First-principles data

Within WC, PbSnZnSe3 (P3m1) (remark: doubtful: it includes the strain energy of another functional's geometry) is found to have an energy of formation of -0.43 eV/atom.
hexagonal MnFe (P-6m2) (P-6m2 order with 56% unlike pairs) was studied in rev-vdW-DF2 (remark: doubtful: it includes the strain energy of another functional's geometry), where its energy of formation equals 0.04 eV/atom.
Within DFT-r2SCAN, HgGa4P4Te (R3m) is found to have an energy of formation of -0.36 eV/atom.
orthorhombic Hg5Se3Te2 (Imm2) was studied in BEEF-vdW, where its energy of formation equals -0.06 eV/atom.
FeRhAg (P4/nmm) was studied in DFT-r2SCAN (remark: not the ground state; doubtful: it includes the strain energy of another functional's geometry), where its energy of formation equals 0.13 eV/atom.
monoclinic BaYLiTe3 (P21/m) was studied in DFT-r2SCAN, where its energy of formation equals -1.74 eV/atom.
trigonal Hf2Zr2SSe7 (P3m1) was studied in r²SCAN+rVV10 (remark: doubtful: it includes the strain energy of another functional's geometry), where its energy of formation equals -1.60 eV/atom.
Within RPA@PBEsol, Mo4GeC2As (P-6m2) (remark: doubtful: it includes the strain energy of another functional's geometry) is found to have an energy of formation of -0.10 eV/atom.
trigonal CuRhF6 (P-31c) was studied in DFT-PBEsol, where its energy of formation equals -1.52 eV/atom.
orthorhombic In4AlPAs4 (Imm2) was studied in SevenNet-0 (machine-learned potential), where its energy of formation equals -0.28 eV/atom.
Ba4O2TeSe (Amm2) was studied in DFT-r2SCAN, where its energy of formation equals -2.47 eV/atom.
Within GAM, rhombohedral Ge5SSe3Te (R3m) (remark: doubtful: it includes the strain energy of another functional's geometry) is found to have an energy of formation of 0.02 eV/atom.